Calculated properties

When the etch reaction 1/2 In2O3(s) + 3 HCl(g) + 2 CH3CN(g) → InCl3(CH3CN)2(g) + 1.5 H2O(g) of In₂O₃ (bulk) (space group Ia-3) is calculated with ωB97M-V//r2SCAN+rVV10 (remark: only r2SCAN+rVV10 has a lab check's verdict), the ΔE_overall per atom removed is -1.58 eV. We ran transition-state theory on ωB97M-V//PBE0-D3(BJ) on the gas-phase reaction GeMe4 + H2O → GeMe3(OH) + CH4 (remark: not checked against measurements; the barrier from the reactants' complex may be much higher) and found that its log10 of the rate per molecule in s⁻¹ at a co-reactant partial pressure of 100 Pa and 200 °C is -19.5, its log10 of the rate per molecule in s⁻¹ at a co-reactant partial pressure of 100 Pa and 300 °C is -15.5 and its log10 of the rate per molecule in s⁻¹ at a co-reactant partial pressure of 100 Pa and 400 °C is -12.7. When the gas-phase reaction Ga(NMe2)2(OiPr) → Ga(NMe2)(OiPr) + NMe2 is calculated with r2SCAN-D4//PBE0-D3(BJ) (remark: not checked against measurements), the enthalpy of bond dissociation at 298 K is 268.5 kJ mol⁻¹. We ran r2SCAN+rVV10//rev-vdW-DF2 on the reaction Al(N(CH3)2)Cl2* → Al(N(CH3)2)Cl* + Cl* on Al-terminated θ-CuAl2(001) (remark: the same calculation in rev-vdW-DF2 missed its lab check) and found that its energy barrier for the surface reaction from the adsorbed initial state is 0.48 eV and its transition-state energy relative to the gas-phase reactant is -1.99 eV. When H interstitial in 2:1:3 (In:Ga:Zn) amorphous In-Ga-Zn oxide (mean across 8 OH sites, each with 2 In and 1 Zn next to its O, Fermi level at the bottom of the conduction band, with respect to ½H₂) is calculated with HSE06 hybrid DFT (remark: a learned potential made the glass; not checked against measurements), the E_form, charge state +1 is -0.83 eV. We ran r2SCAN+rVV10 on one N2 molecule in Si₄₆N₃₂C₂₆H₂₈ model of a-SiCN:H at 21 at% H (energetically preferred site in one glass model, centered 2.14 Å from the nearest atom of the unperturbed network, closest approach N–H at 2.34 Å, guest at rest) (remark: the glass is a bond-switching model; bonds of the glass change; for the intact gas, which may also react with the glass) and found that its guest harm. vib. freq. (highest, glass fixed) is 2470 1/cm, its 2nd largest harmonic wavenumber of the guest species with the host immobilized is 150 1/cm, its 3rd highest harmonic frequency of the guest (host atoms fixed) is 130 1/cm, its 4th highest harmonic normal-mode frequency of the gas species with the glass network fixed is 120 1/cm, its 5th highest harmonic normal-mode frequency of the gas species with the glass network fixed is 90 1/cm and its 6th highest harmonic normal-mode frequency of the gas species with the glass network fixed is 80 1/cm. When CH₃F adsorbed on the Rh (211) facet is calculated with RPBE//rev-vdW-DF2 (remark: the same calculation in rev-vdW-DF2 missed its lab check), the E_ads (negative if bound) is 0.06 eV and the formation energy relative to CH₄(g), HF(g) and H₂(g) is 1.27 eV. When the reaction C3H7Cl2Si* + H* → C3H8 + Cl2Si* at a full inhibitor layer of trichloro(propyl)silane (bound by Si(nPr)Cl3 + H* → SiC3H7Cl2* + HCl; 2.5 per nm²) on a-HfO₂ slab with 6.7 surface OH per nm² (supercell area of 1.19 nm²) is calculated with transition-state theory on r2SCAN+rVV10 (remark: this method missed its lab check on layers' densities and losses; a lower path may exist; one patch of a glass that a learned potential made; with estimated vibrations), the log10 of the forward Arrhenius prefactor in s⁻¹ at 250 °C is 12.6 and the log10 of the forward reaction rate constant in s⁻¹, T = 250 °C is -10.0.